[PET-OMAD-S (machine-learned potential)] AgScTe2 (space group P-4m2): formation energy = -0.6 eV/atom
[DFT (r2SCAN)] TiRh2Ga (space group I4/mmm): formation energy = -1.0 eV/atom